Task: estimate the ωB97M-V/C-PCM//B3LYP-D4 result for aqueous-phase scission of the silicon–tin bond in SiH₃-SnH₃ (a molecular model for SiGeSn) by the HF₂⁻ ion (explicit solvation by 3 further H2O, 1 mol dm⁻³ etchant, by an associative mechanism) (remark: this method missed its lab check).
Answer: ΔG of the product complex vs. separated reactants (25 °C) -48.4 kJ mol⁻¹

Q: What does r2SCAN meta-GGA give for an In atom (neighbours O at 2.15, 2.15, 2.16, 2.19, 2.25 and 2.27 Å; nearest metal Ga at 3.24 Å; 3.62 Å from the defect) at an O vacancy holding one H (charge 0; as H on metal; the missing O was bonded to 3 In and 1 Ga; nearest metals In at 1.6 Å, Ga at 2.2 Å, In at 2.3 Å, In at 3.3 Å and Ga at 3.6 Å) in amorphous In-Ga oxide (In:Ga = 1:1) (remark: a learned potential made the glass; this form is never the stable one in HSE06)?
A: The s-channel spin population in the atom's projector augmented-wave sphere is 0.001 electrons, the atomic p spin population (PAW sphere) is 0.001 electrons and the on-site d spin population (PAW sphere) is 0.001 electrons.

Q: What does B2GP-PLYP-D3(BJ)//ωB97X-D3(BJ) give for gaseous SnMe3(OH) (name: hydroxotrimethyltin) (remark: not checked against measurements)?
A: The vertical ionization potential is 9.53 eV and the first adiabatic ionization energy is 8.78 eV.

Q: What does HSE06 on r2SCAN geometries give for an O atom (bonded to 3 Ga; 2.38 Å from the defect) at interstitial H (charge -1; as H on metal; nearest metals Ga at 1.7 Å, Ga at 2.0 Å, Ga at 2.2 Å, Ga at 2.7 Å and Ga at 2.9 Å) in a-Ga-Zn-O (cation ratio Ga:Zn = 5:1) (remark: such values missed their lab check; a learned potential made the glass; usually not the lowest form at this charge)?
A: The ¹⁷O quadrupolar coupling constant C_Q is 6.29 MHz.